Calculated properties

a-InGaZnO$_{4}$ (low density, 5.53 g/cc), Zn atom (with a share of the trapped electrons; neighbours O at 2.01, 2.01 and 2.06 Å; nearest metal Ga at 2.51 Å; 1.76 Å from the defect) at an O vacancy (charge 0; the missing O was bonded to 1 In, 2 Ga and 1 Zn; nearest metals Ga at 1.7 Å, Zn at 1.8 Å, In at 2.4 Å, Ga at 2.5 Å and Ga at 3.4 Å) | LAK on r2SCAN geometries (remark: such values missed their lab check; a learned potential made the glass) | quadrupole coupling C_Q of ⁶⁷Zn: 13.5 MHz | field-gradient asymmetry η: 0.81
the gas-phase dissociation Ru(EtCp)Me(CO)2 → Ru(EtCp)(CO)2 + CH3 | B2GP-PLYP-D3(BJ)//ωB97X-D3(BJ) (remark: not checked against measurements) | bond dissociation energy at 0 K: 2.41 eV